First-principles data

We ran DFT (r2SCAN) on B₃N₂As [I4̄m2, no. 119] (at a pressure of 2.5 GPa) and found that its lowest optical-branch frequency at the BZ center (negative for an imaginary mode) is 274.6 cm⁻¹, its lattice thermal conductivity at 300 K, averaged over x, y and z is 111.7 W/(m·K), its lattice contribution to the thermal conductivity normal to the c axis at 300 K is 133.8 W/(m·K) and its isotopically pure lattice thermal conductivity κ_pure at 300 K, averaged over x, y and z is 116.2 W/(m·K).
We ran DFT (r2SCAN) on LaPbSbO₆ [P312, no. 149] and found that its average electron effective mass is 0.51 m0.
When Zr₃FeO (zirconium iron oxide) [Pm3̄m, no. 221] is calculated with DFT (r2SCAN) (remark: not the ground state), the lowest optical-branch frequency at the BZ center (negative for an imaginary mode) is 130.2 cm⁻¹.
We ran DFT (r2SCAN) on Mg7CdO8 [Pmmm] and found that its calculated density is 4.340 g/cc, its average nearest-neighbor distance ⟨d_NN⟩ is 2.081 angstrom, its cell parameter a is 3.019 angstrom, its unit-cell edge length b is 6.072 angstrom, its c is 8.570 angstrom and its avg. NN distance at the Cd site (6 neighbors) is 2.257 angstrom.
When B2 YCd is calculated with hybrid DFT (HSE06), the DOS near E_F (about ±0.2 eV) is 0.677 states/eV per atom and the average Fermi velocity is 5.474 10⁵ m/s.
When ordered Cs₂Sr₂As₀.₅P₀.₅Bi [I4mm, no. 107] is calculated with hybrid DFT (HSE06), the cell parameter a is 7.915 angstrom, the c is 17.39 angstrom, the calculated density is 4.285 g/cc and the average nearest-neighbor distance ⟨d_NN⟩ is 3.379 angstrom.
We ran HISS on CsLiGeF₆ [P312, no. 149] and found that its bulk modulus B_0 is 27 GPa.
When Mg₃TiAg₄ intermetallic [P4/mmm, no. 123] is calculated with SOGGA (remark: without LO-TO splitting), the highest optical phonon frequency at Γ is 269 cm⁻¹.
We ran DFT (r2SCAN) on CdSnSeTe [R3m, no. 160] and found that its average electron effective mass is 0.45 m0.
When Fr₂Se₃ (francium selenide) [Cmc2₁, no. 36] is calculated with DFT (PBEsol), the average electron effective mass is 0.47 m0.
When SrO (strontium oxide) [P6₃/mmc, no. 194] is calculated with DFT-LDA, the theoretical E_g (direct) is 3.195 eV. As measured, SrO (NaCl structure, Fm-3m) has a smallest direct gap of 5.79 eV (2 K, at X).
We ran hybrid DFT (HSE06) on Mn₃Si₄ (manganese silicide) [I4/mmm, no. 139] and found that its theoretical bandgap is 0.00 eV.
We ran DFT (PBEsol) on Hf2Zr3MoN6 [P-62m] and found that its DOS near E_F (about ±0.4 eV) is 0.368 states/eV per atom, its modulus of rigidity (Hill average) is 153.1 GPa, its Hill Young's modulus E_H is 388.5 GPa, its elastic constant C11 is 512.7 GPa, its elastic constant C12 is 156.1 GPa and its elastic constant C13 is 156.0 GPa.
We ran DFT (r2SCAN) on Y₂ZrN₃ (yttrium zirconium nitride) [P3̄m1, no. 164] (at a pressure of 16 GPa) and found that its lowest optical-branch frequency at the BZ center (negative for an imaginary mode) is 152.1 cm⁻¹.
We ran DFT (r2SCAN) on Sc3In3Al2N8 [P2/m] (-2% uniaxial strain along [010]) and found that its elastic strain energy is 4.950 meV per atom and its uniaxial stress σ (positive in tension) is -7.269 GPa.
When LaAl₂Si₂ (lanthanum aluminum silicide) [P3̄m1, no. 164] (+3% biaxial strain in (0001), no Poisson relaxation) is calculated with hybrid DFT (HSE06) (remark: without LO-TO splitting), the highest optical phonon frequency at Γ is 338 cm⁻¹.